Simulation summary

crystal & symmetry & system & method & remark & result \\
\hline
α-Al2O3 & R-3c & Ir on Al's site, charge -1, spin 1/2, about C1 symmetry, nucleus: O with 3 Al at 1.82 to 2.01 Å and 1 Ir at 2.08 Å, 2.08 Å from the atom with the most spin & DD-PBE0 on HSE06 geometries & - & Fermi contact hyperfine coupling a_iso of ¹⁷O -9.37 MHz; axial component of the ¹⁷O hyperfine tensor, (A∥ − A_iso)/2 -1.84 MHz; ¹⁷O NQCC 2.99 MHz; Voronoi spin population of the atom 0.006 electrons \\
MgO & Fm-3m & Ti on Mg's site next to a vacancy of Mg, charge +2, spin 1, about C2v symmetry, nucleus: O with 6 Mg at 2.07 to 2.13 Å, 2.96 Å from the atom with the most spin, mean of 2 alike & r2SCAN on HSE06 geometries & HSE06, which gave the structure, may spread the hole too far; in a test radical the isotropic part was over 25% off the all-electron value & Fermi contact hyperfine coupling a_iso of ¹⁷O -1.32 MHz; axial component of the ¹⁷O hyperfine tensor, (A∥ − A_iso)/2 -2.48 MHz \\